Simulation summary

| Formula | Space group | System | Theory | Remark | Result |
|---|---|---|---|---|---|
| rutile SnO2 | P42/mnm | Fe on Sn's site, charge +1, spin 3/2, about D2h symmetry, nucleus: Fe with 6 O at 1.90 to 1.93 Å, part of the defect and with the most spin | HSE06 | transition-metal guests' couplings missed their lab check; the ground state is unsure; the orbital term is left out, and may be large | isotropic component of the ⁵⁷Fe A tensor -15.0 MHz; anisotropic ⁵⁷Fe hyperfine coupling constant b (A∥ = a + 2b) 0.53 MHz |
| gaseous Ru(PH3) | - | name: (phosphine)ruthenium | CCSD(T)//ωB97X-D3(BJ) | not checked against measurements; a species has a lower, rearranged form; a ground state's spin is unsure | adiabatic electron affinity 0.73 eV |
| F-terminated m-ZrO2(-111) (18.0 F nm⁻²) | - | ligand transfer F* + BCl3 → Cl* + BFCl2, which hands Cl to a top Zr atom (originally bonded to 5 F and 3 O), 1.33 nm² supercell | r2SCAN+rVV10 | not checked against measurements; includes a rearrangement after desorption; the starting site has a lower form; the surface is metastable, as it has a lower form | desorption energy of the gaseous reaction product -0.15 eV |
| amorphous InGaZnO4 | - | O atom (bonded to 1 In, 1 Ga and 1 Zn; 3.32 Å from the defect) at an O vacancy (charge 0; the missing O was bonded to 1 In and 3 Zn; nearest metals Zn at 1.7 Å, Zn at 1.9 Å, In at 2.0 Å, Zn at 2.5 Å and Ga at 3.5 Å) | HSE06 on r2SCAN geometries | such values missed their lab check; a learned potential made the glass; it may ionize in a larger cell | ¹⁷O NMR quadrupolar coupling parameter C_Q 4.73 MHz |
| aqueous GeH2(SiH3)-SiH3 + OH⁻ reaction (Ge–Si cleavage, SiGe cluster model) | - | reactants plus 3 explicit H2O, etchant conc. 1 M, direct non-adduct route | r2SCAN-D4/SMD//B3LYP-D4 | this method missed its lab check | relative Gibbs energy of the pre-reactive complex (25 °C, separated reactants as zero) 33.8 kJ/mol; Gibbs free energy of the intermediate (bond cleaved, new group on the central atom) relative to the separated reactants at 25 °C 110.6 kJ/mol; relative Gibbs energy of TS2 (hydrogen transfer, 25 °C, separated reactants as zero) 109.1 kJ/mol; product-complex free energy at 25 °C, referenced to the free reactants 29.5 kJ/mol |
| Si nitride Si-N scission by H3PO4 (Si(NHSiH3)3-NH2 cluster, aqueous phase) | - | associative pathway, 3 additional explicit waters, etchant concentration 1 mol/L | ωB97M-V/C-PCM//B3LYP-D4 | this method missed its lab check; the change with temperature is unreliable; ωB97M-V's Si-N barriers are far below those from measured etch rates | log10(k_Eyring/s⁻¹) per bond at 80 °C with 1 mol/L etchant 6.4; log10(k_Eyring/s⁻¹) per bond at 160 °C with 1 mol/L etchant 5.7 |
| reaction RuI2(CO)(g) + e⁻ → RuI(CO)⁺(g) + I(g) + 2e⁻ | - | - | r2SCAN-D4//ωB97X-D3(BJ) | not checked against measurements; includes a large, rough spin-orbit shift | thermochemical reaction threshold ΔE(0 K) 10.72 eV |
| reaction Rh(Me-amd)(CO)2* + H* → Rh(CO)2* + HMe-amd* on Si-terminated MnP-type RhSi(011) (axes b < a < c) | - | HMe-amd: N,N'-dimethylacetamidine, Me-amd: N,N'-dimethylacetamidinate | RPBE//rev-vdW-DF2 | this method puts whole depositions too far uphill | energy of reaction with all species adsorbed separately -0.90 eV |
| interstitial O in amorphous In-Ga-Zn oxide (In:Ga:Zn = 2:3:1) | - | at a site where it rests at charge 0 as a peroxide ion, with O bonded to In at 2.12 Å, In at 2.19 Å, and O bonded to Ga at 2.00 Å, Ga at 2.03 Å | r2SCAN | a learned potential made the glass; not checked against measurements, and a related check on crystals missed; one site in one model | trap level Et − Ev (0/2-) 0.62 eV |
| wurtzite GaN | P63mc | interstitial Co, charge +2, spin 3/2, about C3v symmetry, nucleus: Ga with 4 N at 1.93 to 2.00 Å, 4.03 Å from the atom with the most spin, mean of 3 alike | PBEsol on HSE06 geometries | the isotropic part lacks core polarization | Fermi contact term for ⁶⁹Ga 30.2 MHz; b(⁶⁹Ga) (axial hf term, A∥ = a + 2b) 3.16 MHz |
| HN(CH3)2 adsorbed on Si-terminated ZrSi2(021) (axes c < a < b) | - | - | rev-vdW-DF2 | this method missed its lab check on binding energies | adsorption free energy in the harmonic approximation at 200 °C and 10 Pa 0.25 eV; adsorption free energy in the harmonic approximation at 300 °C and 10 Pa 0.50 eV; adsorption free energy in the harmonic approximation at 400 °C and 10 Pa 0.76 eV |
| gaseous [AgH]2 | - | - | PBE0-D3(BJ) | - | r_min(Ag–H), centre to ligand 1.654 angstrom; longest Ag–H coordination distance at the Ag center 1.800 angstrom; q_IAO of the central Ag 0.46 e; atoms-in-molecules (AIM) charge of the central Ag atom 0.38 e; spacing between the two central atoms 2.713 angstrom |
| ordered Sc0.125Al0.875N | No. 8 | Co interstitial defect, ordered phase of the alloy | r2SCAN with HSE06 band edges | a lower state may be missing; such peaks were too low in GaN | emission peak energy for radiative electron capture in charge state +2 2.54 eV |
| 4H-carborundum | - | Mg dopant on a Si site, 4H polytype, charge -1, spin 1/2, on the quasi-cubic site of Si, about Cs symmetry, nucleus: C with 4 Si at 1.87 to 1.90 Å, 5.92 Å from the atom with the most spin, mean of 2 alike | r2SCAN on HSE06 geometries | - | net unpaired spin inside the atomic Voronoi polyhedron 0.025 electrons |
| phosphorus substituting for silicon at the Σ5 (310)[001] symmetric tilt grain boundary in fluorite CoSi2 | - | 1 solute atom per 0.89 nm² | PBEsol | not checked against measurements | impurity segregation energy at the most favourable site with respect to a substitutional lattice site in bulk CoSi2 (negative = exothermic) -0.55 eV |
| Ni3Si | Pm-3m | - | PBEsol | not checked against measurements | squared Drude plasma energy 3.35 eV² |
| amorphous Ga-Zn mixed oxide with a molar Ga-to-Zn ratio of 5:1 | - | Ga atom (neighbours O at 1.85, 1.87 and 1.87 Å; H at 1.61 Å; nearest metal Ga at 2.79 Å; 1.61 Å from the defect) at an O vacancy holding one H (charge 0; as H on metal; the missing O was bonded to 2 Ga and 1 Zn; nearest metals Ga at 1.6 Å, Ga at 1.8 Å, Zn at 2.2 Å, Ga at 2.9 Å and Ga at 3.1 Å) | LAK on r2SCAN geometries | not checked against measurements; a learned potential made the glass; it may ionize in a larger cell; the isotropic part lacks core polarization; this form is never the stable one in HSE06 | ⁶⁹Ga isotropic hyperfine coupling constant -225 MHz; ⁶⁹Ga principal hyperfine coupling (smallest in magnitude) -197 MHz; principal value of A(⁶⁹Ga) with the second-largest magnitude -237 MHz; ⁶⁹Ga hyperfine tensor eigenvalue of greatest magnitude -242 MHz |
| Mo(110) (clean surface) | - | reaction [O]* + Mo(CO)6 → [O]Mo(CO)5* + CO at a full inhibitor layer of CF3COOH (bound by CF3COOH → C2OF3* + O* + ½ H2; 3.9 per nm²), less one molecule per cell,, cell footprint 1.54 nm², gas pressure set to 10 Pa | transition-state theory on optB88-vdW//r2SCAN+rVV10 | not checked against measurements; with estimated vibrations | Arrhenius-form activation energy for release of the gaseous product from the surface at 250 °C 0.71 eV; decadic logarithm of the rate constant for release of the gaseous product from the surface in s⁻¹ at 250 °C 12.1 |
| bare AlN (10-10) substrate | - | C atom (in CH3Ga; bonded to 3 H and Ga) of reacted GaMe3 (split into CH3Ga (on Al and N) and 2 × CH3 (on Al)), surface coverage 1.08 nm⁻² | r2SCAN on r2SCAN+rVV10 geometries | other products may be lower | ground-state q_Bader(C) -0.37 e; Bader charge on core-ionised C, counting the hole's positive charge -1.23 e; change in adsorbate Bader electron population from the ground state to the core-hole state (overestimates electron transfer) 0.31 |
| CH3C(C)CHC(CH3)CH2O* + O* → CH3C(C)CHC(CH3)CHO* + OH* on Ru(10-11) | - | - | r2SCAN+rVV10//rev-vdW-DF2 | the same calculation in rev-vdW-DF2 missed its lab check | activation energy relative to the separately adsorbed reactants 1.65 eV |
| Mg at the Cu(111)/bilayer graphene coincidence interface | - | area per solute 0.66 nm², commensurate at 12:13 surface cells, twist angle of 16.1°, in-plane strains of -1.5% and -1.5% in the graphene | rev-vdW-DF2 | not checked against measurements; an idealized interface, with no sites tried inside the graphene | segregation energy at the most stable site, relative to a substitutional site in bulk Cu (negative = favorable segregation) -0.47 eV |
| the reactant complex of the gas-phase reaction Hf(CH3O)3Cp + SiF(OH)(OSiH3)2 → Hf(OSiF(OSiH3)2)(CH3O)2Cp + CH3OH | - | singlet; second reactant: a molecular model of a silanol beside a fluoride; surface modeled: silica | PW6B95-D3(BJ)//ωB97X-D3(BJ) | not checked against measurements | ΔH_298 with respect to the isolated reactants -61.9 kJ/mol |
| chlorine atom bound to the bare rhenium(0001) surface | - | coverage of 0.95 nm⁻² | r2SCAN+rVV10 | - | adsorbate net charge from Bader analysis -0.55 e; work function change upon adsorption -0.12 eV; absolute value of the Hirshfeld magnetic moment on the adsorbate 0.00 Bohr magnetons |
| dimerized Si(100)-(2×1) surface saturated with one H atom per dimer atom | - | reaction Si-H* + RuO4 → Si-(RuO4·H)*, surface cell area 1.18 nm² | HSE06-D3(BJ)//r2SCAN+rVV10 | not checked against measurements | reaction energy from the separated reactants to the adsorbed products, with the surface annealed -3.76 eV |